[r²SCAN] Cu6AlSn (P-6m2, no. 187): volume = 13 Å³/atom
[SevenNet-l3i5 (machine-learned potential)] marcasite-type NiSe2 (Pnnm), Cu substituting for Ni, 1 in 8: substitution energy E_sub = 0.6 eV
[r²SCAN+rVV10] Hf5Ru4Co(101) surface (P4/mmm, no. 123), 6.3 Å thick layer: average DOS within approximately ±0.2 eV of the Fermi level = 0.557 states/eV per atom
[rev-vdW-DF2] Pd2Au5Ag2, (001)-oriented slab, thickness ≈ 8 Å, indices referred to the ordered cell, Zn substituted for the outermost Au: average DOS within approximately ±0.2 eV of the Fermi level = 0.351 states/eV per atom
[HISS] double hexagonal close-packed FeH(11-20) surface, 5.2 Å thick layer (remark: doubtful: it includes the strain energy of another functional's geometry): surface energy γ = 0.9 J m-2
[HISS] rock-salt CaO (Fm-3m), Ru substituting for Ca, 1 in 16: calculated widest band gap in the vicinity of the Fermi level = 4.799 eV, calculated HOMO-LUMO energy gap ΔE_HL = 4.799 eV; vs experiment: undoped CaO (Fm-3m): band gap 6.9 eV (direct, from optical data)
[LDA] Zr6PtPd (I4/mmm, no. 139) (remark: doubtful: it includes the strain energy of another functional's geometry): formation enthalpy = -0.5 eV/atom
[r²SCAN] Y2PdAs2 (P63mc), Pt substituting for Pd, 1 in 8: substitution energy E_sub = -0.2 eV
[r²SCAN] AcSCl(110) surface (F-43m, no. 216), 22.1 Å thick layer: calculated E_g = 3.6 eV
[rev-vdW-DF2] HfZr2SSe3Te2 (Cm, no. 8): volume = 26 Å³/atom
[HSE06+D3] ScTaS4 (P2/m), sheet, 3 layers: electron affinity (EA) = 5.9 eV
[HSE06] Cu2HgSnSe2S2 (Fmm2, no. 42) (remark: doubtful: it includes the strain energy of another functional's geometry): alloy formation enthalpy from the I-42m parent compounds Cu2HgSnSe4 and Cu2HgSnS4 = 6.577 meV/atom
[optPBE-vdW] ε-FeSi-type NiSi(001) surface, 6.7 Å thick layer: average DOS within approximately ±0.2 eV of the Fermi level = 0.379 states/eV per atom
[PBEsol] BaZnSe2 (P42/m, no. 84), Sb-on-Zn substitution, substituted fraction x = 1/8: total magnetization of the cell = 1 μ_B, highest spin moment of any atom = 0.185 μ_B
[HSE06] AgZnGa (P3m1, no. 156): calculated E_g = 0.0 eV
[r²SCAN+D3(BJ)] C3N (Cmmm), P substituting for C (site 2 of 2), 1 in 24 (remark: doubtful): substitution energy E_sub = 3.6 eV